Computed values

MgAgSn (F-43m) by r2SCAN+SOC => theoretical energy gap 0.0 eV
Nb-Ni compound NbNi (P4/mmm) by PBEsol => elastic-constant Debye temperature TD 343.9 K
In3AlPSb3 (Amm2), on the lattice of In3AlAsSb3 by r2SCAN (remark: doubtful: the gap is so narrow that the bands may be crossed or inverted) => theoretical energy gap 0.1 eV
La-Y-Pt compound LaYPt2 (Amm2), (001) plane strained biaxially by +1.6% by optB88-vdW => theoretical energy gap 0.0 eV
LaPtGaN (lanthanum platinum gallium nitride) (P4/nmm) by BEEF-vdW => atomic volume 18 Å^3/atom
Ba2SnI6 (barium tin iodide) (C2/m) by r2SCAN+rVV10 => atomic volume 46 Å^3/atom
ordered Mg0.75Hg0.25S (Cmmm) by SevenNet-l3i5 (machine-learned potential) => E_form -1.0 eV/atom
Zr2HfC2N (P-3m1), at the lattice parameters of Zr2NbC2N by r2SCAN => mean NN distance 2.284 Å, ⟨d⟩ from the Hf site to its 6 NNs 2.305 Å